Computed values

1. PSnSr(001) slab (P4/nmm), 8.9 Å thin film: DFT (PBEsol) electronic DOS in a window of about ±0.2 eV centered on the Fermi energy 0.482 states/eV per atom
2. tetragonal rutile O2V(100) slab, 11.5 Å thin film: revPBE electronic DOS in a window of about ±0.2 eV centered on the Fermi energy 0.459 states/eV per atom, DOS spin polarization near EF 98.60 %, maximum spin magnetic moment on a single atom 0.957 μB